First-principles data

At the RPBE level, boundary diffusion of Ge in hcp Ru along the (11-22)[1-100] symmetric tilt boundary (remark: the same calculation in r2SCAN missed its lab check) shows a segregation energy from its most stable site in bulk Ru (negative if bound) of -0.34 eV.